Simulation summary

compound  space group  theory  mean interband ε2 from 800 to 2500 nm
C4 Nb3 Ta2  C2/m  r2SCAN  42
Cu1 Ho1 Sb2  P4/nmm  r2SCAN  17
La5Ge3C  P63/mcm  r2SCAN  21
Ag1 Au2 Ge1  P4/mmm  r2SCAN  39
Y2InSn  P21/m  r2SCAN  18
Au1 Hf1 Pd1 Zr1  P4mm  r2SCAN  33
Pd12 Pt1 Sb3  P4/mmm  r2SCAN  67
BaPtGe2  Cmcm  r2SCAN  22
Ge1 Hf1 Te1  P4/nmm  r2SCAN  7.6
Hf2 Rh5 Ti1  Pbam  r2SCAN  42
Pt3 Sc2 Ti1  Immm  r2SCAN  33
Au3 Pd2  Cmcm  r2SCAN  37
Mo5 Si1 Ta6  Immm  r2SCAN  47
Er1 P2 Ru2  I4/mmm  r2SCAN  22
Al1 Sc1 Si1  P-62m  r2SCAN  41
Ba2 Ni1 Si3  Fmmm  r2SCAN  24
Al2 Ba1 Ge1 La1  Cmcm  r2SCAN  19
Al1 Si1 W1  Fdd2  r2SCAN  5.6
Ag3 La4 Rh1  P4/mmm  r2SCAN  30
BaAu6Al  R-3m  r2SCAN  33
Er1 Fe2 Si2  I4/mmm  r2SCAN  27
Al6 Y1 Zr2  P6/mmm  r2SCAN  22
Ga4 Ir1 Pt1  I4_1/amd  r2SCAN  34
K1 La4 Te5  Immm  r2SCAN+rVV10  9.0
Ag3 La1 Si2  C2/m  r2SCAN  29
Rh4Cu5  I4/mmm  r2SCAN  72
Cu5AgAu6  Immm  r2SCAN  8.4
Cu1 Ir1 Rh1 S4  Imma  r2SCAN  9.1
LaPdAu3  P21/m  r2SCAN  40
Au4 Cu2 Ni1  I4/mmm  r2SCAN  35
FePd6Au  P4/mmm  r2SCAN  45
Ru4 Ta3 Zn1  Pmmm  r2SCAN  26